Compound	Space group	Theory	Density of states within about 0.2 eV of the Fermi level [states/eV per atom]
PtOsCaSi2	I-4m2, no. 119	MS1	0.298